Computed values

formula  symmetry  case  functional  result  measured
orthorhombic PbSn3Te4  Cmmm, #65  hole-type charge carriers  HSE06 + SOC  (PF/τ)_max (300 K, abs(S) ≥ 100 μV/K) 2.6 ×10¹⁰ W/(m K² s)  -
monoclinic Tl2SnS3  C2/m, #12  -  r2SCAN+rVV10  distance to the convex hull 18 meV/atom; cohesion energy 3.40 eV per atom; crystal density 6.36 g/cm3; DFT+SOC formation energy -0.449 eV per atom  density = 6.34 g/cm³ (monoclinic)